Computed values

[PBEsol] Rb₂PdF₂I₂ (Pmm2): computed band gap = 0.55 eV
[r²SCAN] FeGeF₆ (R-3): net magnetic moment = 0.50 μB/atom
[MS-B86bl] MoTaW₄ intermetallic (Cmmm): formation energy = -0.06 eV/atom
[PBEsol] Cd₆MgS₇ (cadmium magnesium sulfide) (R3m): computed smallest direct gap = 1.169 eV